When an O atom (bonded to 1 In, 2 Ga and 1 Zn; 3.96 Å from the defect) at interstitial H (charge -1; as a hydroxyl; nearest metals Zn at 2.4 Å, Zn at 2.4 Å, Zn at 2.5 Å, In at 2.7 Å and Ga at 2.8 Å) in am-InGaZnO4 is calculated with r²SCAN (remark: such values missed their lab check; a learned potential made the glass; metals trap two of the electrons, and in HSE06 such forms are almost never as stable as charge +1; includes a lasting rearrangement of the glass), the ¹⁷O NMR quadrupolar coupling parameter C_Q is 2.98 MHz and the quadrupole asymmetry parameter η is 0.47.